Simulation summary

Formula  Symmetry  Case  Theory  Remark  Result
fluorinated α-Al2O3(0001) (5.1 terminal + 5.1 bridging F nm⁻²)  -  recoil ejection of O from the surface, O knocked outward at 0° to the surface normal, starting 2.37 Å below the highest atom, 3 O-Al bonds to the substrate, 1.37 nm² supercell at 0 K  RPBE on r2SCAN geometries  not checked against measurements  frozen-atom removal energy (to take neutral O far away with every atom frozen) 9.11 eV
first transition state in the aqueous cleavage of the Si-O bond of Si(OH)3-OAs(OH)2 (a cluster model of arsenic-doped oxide) by OH⁻ with N(CH3)4⁺  -  3 further explicit waters, etchant at 1 mol/L, its parts already together, associative path; at this point: Si-O forms and H transfer  B3LYP-D4/C-PCM  -  Si-O distance (bond to the leaving group) 1.676 Å; magnitude of the imaginary frequency 660 cm-1; Si-O distance (forming bond) 1.896 Å; angle between the forming bond and the bond to the leaving group 91 degrees
product complex of the gas-phase ligand exchange NbBr5 + Al(N(CH3)2)3 → Nb(N(CH3)2)Br4 + Al(N(CH3)2)2Br  -  S = 0  ωB97X-D3(BJ)  -  entropy at 298 K and 1 bar relative to the separated reactants -166.9 J/(mol K); Br-Al distance (additional bond between the two reactants) 2.56 Å; Br-Al Mayer bond order (additional bond between the two reactants) 0.48; total Hirshfeld charge on the first reactant's atoms -0.08 e
F interstitial near the amorphous Al2O3/amorphous InGaZn4O7 interface  -  0.1 Å from interface 1 in a-Al2O3, coordinated by 1 Al and 1 Zn in the +1 charge state and by 2 Al in the -1 charge state  HISS  one site in one model; a metastable level in HSE06; includes a wider rearrangement of the stack; the defect moves or rebonds away from this site; not converged with the cell's size; the same calculation in HSE06 missed its lab check  transition level above valence band of amorphous InGaZn4O7 (0/-1) 1.05 eV
initially bare Si(100), with buckled dimers (p(2×2)), then modified (added HBr: 5.1 per nm²)  -  recoil ejection of SiH2 from the surface, kick along the outward normal to the group SiH2 as a whole, which has 2 Si-Si bonds to the surface and whose Si lies 2.05 Å below the highest atom, 1.18 nm² cell at 0 K, one trajectory after a recoil of 6.18 eV  r2SCAN molecular dynamics  -  force pulling the SiH2 back (at 139.02 fs) 0.16 eV/Å
wurtzite-phase Al0.67Sc0.33N (0001) layer between two grounded Ti-terminated TiN (111) contacts  -  8 cation planes thick, ordered alloy with zigzag chains of the rarer cation, rock-salt TiN strained to fit the film, abrupt single-domain model, polarized from bottom to top, with one added H atom in the layer of cation plane 6 from the bottom, one per 55 Å², neutral cell, planes counted from the interface that the polarization points away from  r2SCAN+rVV10  not checked against measurements; the electrode is strained by up to 5.6%  out-of-plane polar cation-anion offset in cation plane 1 0.60 Å; out-of-plane polar cation-anion offset in cation plane 2 0.49 Å; out-of-plane polar cation-anion offset in cation plane 3 0.49 Å; out-of-plane polar cation-anion offset in cation plane 4 0.50 Å; out-of-plane polar cation-anion offset in cation plane 5 0.49 Å; out-of-plane polar cation-anion offset in cation plane 6 0.59 Å
cubic BN (F-43m) doped with Sn on 6.25% of the B sites (5.3×10²¹ cm⁻³)  -  neutral impurities periodically arranged on sites of -43m symmetry, cell dimensions from r2SCAN for the undoped crystal  r²SCAN  not checked against measurements  mean nearest-neighbor distance of Sn 1.887 Å; displacement of Sn from the lattice site 0.00 Å; mean nearest-neighbor distance of the replaced atom in the undoped host 1.563 Å
aminated m-HfO2(001) with 3.8 bridging NH2/nm² and 3.8 bridging OH/nm²  -  surface Hf atom (bonded to 5 O and N, and to N of the adsorbate; 1.2 Å below the adsorbate-free surface's top heavy atom) beside intact adsorbed NH3, adsorption density 0.95 nm⁻²  PBEsol ΔSCF on r2SCAN+rVV10 geometries  its lab check passed, but had no case like this; the surface is metastable, as it has a lower form; its calibration, in a metal, may not carry over; less sure for a transition metal in a compound  core-level Hf 4f7/2 binding energy (from the vacuum level of the adsorbate-free surface, calibrated to one measured line) 20.24 eV
CdSe  F-43m, no. 216  cleavage along the (111) plane, complementary Cd- and Se-terminated surfaces, initial interplanar distance 2.65 Å at the cleavage plane  r²SCAN  may depend on the slab's thickness  rigid separation energy (rigidly separated, far apart) 2.031 J/m²
bare monoclinic WO3(001)  -  ordered monolayer of the phosphonic acid C11H26NO3P (R-PO(OH)2 → RPO3H* + H*, R = 11-aminoundecyl, H* on a surface anion), 1.84 molecules per nm², 1 per cell  rev-vdW-DF2  this kind of calculation missed its lab check; protons moved, so the layer isn't quite the equation's product  monolayer thickness (from the uncoated surface's top atom to the molecules', not counting H) 6.3 Å
paraguanajuatite (Bi2Se3)  -  point defect Fe_Bi  DD-RSH-CAM  this method missed its lab check  highest stable charge 0.00 e; lowest stable charge -1 e
amorphous mixed oxide of indium, gallium and zinc in the atomic proportions 2:3:1  -  O atom (of a hydroxyl; neighbours Ga at 1.88 Å (which has 4 O), In at 2.15 Å (6 O); H at 0.975 Å; 0.98 Å from the defect) at interstitial H (charge +1; as a hydroxyl; nearest metals Ga at 2.4 Å, Ga at 2.6 Å, In at 2.7 Å, Ga at 2.8 Å and Ga at 3.0 Å), spectral broadening 1 eV, measured ZnO peak used as the energy calibration standard  LAK with a full core hole on r2SCAN geometries  such values missed their lab check; a learned potential made the glass  onset of the O K-edge absorption (where the cross-section reaches 0.25 Mb) 534.33 eV; centroid of the O K-edge absorption (over 528 to 548 eV) 539.27 eV; peak energy of the O K-edge absorption (the only peak) 536.2 eV
atomic N adsorbed on Si-terminated tetragonal WSi2(112) precovered with 14.5 Si per nm²  -  1.24 nm² cell  RPBE//rev-vdW-DF2  the same calculation in rev-vdW-DF2 missed its lab check on clean surfaces; the search may have missed a lower arrangement of the layer  formation energy (against NH3(g) and H2(g)) -0.48 eV; change in adsorption energy from the clean surface (positive if weaker) -0.74 eV
one Se atom on free-standing graphene with a divacancy whose 4 rim atoms are replaced by O  -  -  r2SCAN+rVV10  r2SCAN+rVV10 missed the one such barrier measured; bonds of the sheet break open  energy relative to the free atom (at the transition state for passing through) 0.81 eV
thermal ALD of ruthenium films on Ru(0001) from Ru3(CO)12, with CH3CH(CH3)OH as the second reactant  -  doses: 10 Pa for 2 s then 100 Pa for 10 s, with 5 s purges  a mean-field microkinetic model on optB88-vdW//rev-vdW-DF2 (worse than guessing on published processes)  this model missed its lab check; the model has no sink for the precursor's carbon, so any that stays limits growth; unlimited, CVD-like growth from an endless supply of gas, with solid C favoured  net Ru growth per cycle (200 °C) 1700 atoms/nm²
A-type La2O3  -  point defect Ti_La, spin magnetic moments of 1 and 0 μB in charge states 0 and -1, respectively, metastable in charge state -1  HSE06  a lower electronic state was found; from an extrapolated curve; such values missed their lab check  relaxation energy (charge -1, from the geometry of charge 0) 0.87 eV; Huang Rhys factor (charge -1, from the geometry of charge 0) 26